According to rev-vdW-DF2//r2SCAN+rVV10, the reaction Ru(C5H5)* + H2 → RuH* + CpH on amorphous Al2O3 with 7.2 OH per nm², carrying the product of O-H* + RuCp2 → O-Ru(C5H5)* + CpH (1.11 nm² cell) (remark: not checked against measurements; a lower path may exist; one patch of a glass that a learned potential made; the slab has a lower form) has a TS energy relative to separated reactants of 1.10 eV.

At the transition-state theory on optB88-vdW//r2SCAN+rVV10 level, the reaction [C4H9S]* + AlMe2(OiPr) → Me* + [C4H9S]AlMe(OiPr) (AlMe2(OiPr) = isopropoxodimethylaluminium) at a full inhibitor layer of butanethiol (bound by BuSH → C4H9S* + ½ H2; 6.1 per nm²) on pristine W(110) (1.48 nm² cell, gas at 10 Pa) (remark: not checked against measurements; an inhibitor lifts off the surface, over an unknown barrier; from a constrained structure, not a true saddle; with estimated vibrations) shows a log10 of the rate constant from the adsorbed state in s⁻¹ at 250 °C of -22.9.